Calculated properties

Formula, Symmetry, System, Theory, Remark, Result
rhombohedral Y2Ga2Se, R-3m, -, r2SCAN, -, density of states within about 0.2 eV of the Fermi level 0.216 states/eV per atom
tetragonal TiAl3, I4/mmm, "Nb_Ti center (site 2 of 2), dopant: Nb, 25%", HSE06, -, density of states within about 0.4 eV of the Fermi level 0.228 states/eV per atom
Ba2TlNbO6, C2/m, -, r2SCAN, -, lattice constant a 10.31 Å; lattice constant b 5.951 Å; lattice constant c 5.983 Å
V10Mn, C2/m, -, SevenNet-l3i5 (machine-learned potential), -, volume 13.2 Å³ per atom
trigonal Na2ThF6, P-31m, "v_F× center, supercell size: 27 atoms, reference: pure elements", r2SCAN, -, formation energy 6.74 eV
orthorhombic HfTi7N4, Imm2, -, HSE06, -, density of states within about 0.4 eV of the Fermi level 0.349 states/eV per atom
monoclinic SrZn2Sn2, P21/m, "(100) face, t_film = 9.4 Å", rev-vdW-DF2, doubtful: it includes the strain energy of another functional's geometry, surface energy 0.61 J/m²
Mn3Co, -, "(0001) film, about 8 Å thick, with Ni for the outermost Co", HSE06, -, density of states within about 0.2 eV of the Fermi level 0.489 states/eV per atom
rhombohedral Ir3Cu2, R-3m, "(10-11) face, t_film = 6.9 Å", BEEF-vdW, doubtful: it includes the strain energy of another functional's geometry, surface energy 2.37 J/m²
tetragonal LaSc2Ni, P4/mmm, -, r2SCAN, -, density of states within about 0.4 eV of the Fermi level 1.059 states/eV per atom
Heusler NbCo2Al, -, "(110) face, t_film = 8.3 Å", HSE12s, -, density of states within about 0.2 eV of the Fermi level 0.374 states/eV per atom; spin polarisation near the Fermi level 30.19 %; largest spin moment on one atom 1.801 μB
orthorhombic K2CuNbSe4, Fddd, "(100) face, t_film = 5.7 Å", r2SCAN, -, surface energy 0.88 J/m²
tetragonal Ag2CuSn, P4/mmm, "v_Cu× center, supercell size: 32 atoms", r2SCAN+SOC, -, density of states within about 0.4 eV of the Fermi level 0.293 states/eV per atom
tetragonal Ga2Al, P4/mmm, "(001) face, t_film = 18.4 Å", LDA (VWN), -, density of states within about 0.2 eV of the Fermi level 0.351 states/eV per atom
Mg2Zn3Se2Te3, R3m, "(11-20) surface, 4.3 Å film", EV93, -, calculated band gap 2.38 eV
orthorhombic YRuSi, Pnma, "(010) face, t_film = 4.3 Å", r2SCAN, -, work function 3.10 eV
cubic PuRu, Pm-3m, "(110) face, t_film = 14.1 Å", PBEsol, doubtful, magnetic moment 2.18 μB per atom
Y2Fe3Si, P63/mmc, -, PBEsol, -, formation energy -0.35 eV per atom
rhombohedral Fe5Al2, R-3m, -, PET-OMat-S (machine-learned potential), without LO-TO splitting, highest zone-center phonon 372 cm⁻¹
La4RuIr, Cmmm, "(010) surface, 14.2 Å film", PBEsol, -, work function 2.76 eV
cubic LaOH, F-43m, "(110) face, t_film = 6.0 Å", HSE12s, -, ionization energy 4.86 eV
monoclinic Pd5Zn6, C2/m, -, PBEsol, doubtful: it relaxed to a cell whose proportions differ from the given one's by over 8%, lowest optical phonon at the zone centre (negative if imaginary) 58.13 cm⁻¹
tetragonal CaNi4Si2, I4/mcm, "(101) face, t_film = 12.7 Å", r2SCAN, -, mean distance to the nearest neighbour 2.380 Å; distance between the film's outermost nuclei 12.08 Å; shortest distance between two atoms 2.271 Å
monoclinic Ga2Si2O7, P21/c, "Pb_Ga center, sublattice concentration 1/8", r2SCAN, -, net spin moment of the cell 1 μB; largest spin moment on one atom 0.186 μB